Simulation summary

gaseous Ni(C2H4)(CO), name: carbonyl(ethylene)nickel by B2GP-PLYP-D3(BJ)//ωB97X-D3(BJ) (remark: not checked against measurements; the double hybrid and the other functionals disagree; spin-contaminated) → EA_adiab -1.23 eV, first VDE of the corresponding monoanion -0.96 eV
gaseous SiHFClI, name: chlorofluoroiodosilane by CCSD(T)//ωB97X-D3(BJ) (remark: not checked against measurements) → EA_adiab 0.72 eV, first VDE of the corresponding monoanion 2.50 eV
gaseous CH3CH2OCO by ωB97M-V//ωB97X-D3(BJ) (remark: not checked against measurements) → EA_adiab 1.36 eV
gaseous TaO(OH)3, name: trihydroxooxotantalum by B2GP-PLYP-D3(BJ)//ωB97X-D3(BJ) (remark: not checked against measurements; the ion is at best metastable) → EA_adiab -0.32 eV, first VDE of the corresponding monoanion 1.09 eV
gaseous AsFBr, name: bromofluoroarsenic by ωB97M-V//ωB97X-D3(BJ) (remark: not checked against measurements; a ground state's spin is unsure) → EA_adiab 1.57 eV, first VDE of the corresponding monoanion 1.72 eV
gaseous AlF2(NHMe2), name: (dimethylamine)difluoroaluminium by ωB97M-V//ωB97X-D3(BJ) (remark: not checked against measurements) → adiabatic electron affinity EA_ad (anion fragments into a weakly bound complex) 1.15 eV
gaseous C7H5F3N (SMILES [NH]c1ccc(C(F)(F)F)cc1) by ωB97M-V//ωB97X-D3(BJ) (remark: not checked against measurements) → EA_adiab 2.22 eV
gaseous SiH(NiPr2), name: (diisopropylamido)hydridosilicon by PBE0-D3(BJ)//ωB97X-D3(BJ) (remark: not checked against measurements; more diffuse functions might bind the anion more) → EA_adiab 0.20 eV, first VDE of the corresponding monoanion 0.24 eV